| compound | system | method | remark | result |
|---|---|---|---|---|
| GaN(0001)–Al2O3 interface structure | Ga vacancy (charge -3; 6.1 Å into the GaN from the interface at the Ga face (0001) of GaN; nearest its centre are N at 2.1 Å, N at 2.1 Å and N at 2.1 Å) in a stack | PBEsol on HSE06 geometries | atoms' shifts narrowly missed their lab check; one small model of the interface; the glass has partly ordered | defect-induced initial-state N 1s CLS of a single atom at 3.2 Å from the centre of the defect -1.00 eV |
| SiO2 on Si3N4 | N dangling bond (backed by two Si) (charge 0; spin moment 1 μB; 4.4 Å into the amorphous Si3N4 from the interface; nearest its centre are N at 0.0 Å, Si at 1.7 Å and Si at 1.7 Å) in a stack | PBEsol on HSE06 geometries | atoms' shifts narrowly missed their lab check; one small model of the interface | defect-induced initial-state N 1s CLS of a single atom at 0.0 Å from the centre of the defect 0.01 eV; defect-induced initial-state Si 2p binding-energy shift for one atom 1.7 Å from the defect center (lower-valued of 2 site types at that distance) -0.27 eV; defect-induced initial-state Si 2p binding-energy shift for one atom 1.7 Å from the defect center (higher-valued of 2 site types at that distance) -0.11 eV; defect-induced initial-state N 1s binding-energy shift for one atom 2.7 Å from the defect center (lower-valued of 2 site types at that distance) -0.16 eV; defect-induced initial-state N 1s binding-energy shift for one atom 2.7 Å from the defect center (higher-valued of 2 site types at that distance) 0.32 eV; defect-induced initial-state N 1s CLS of a single atom at 2.8 Å from the centre of the defect 0.04 eV |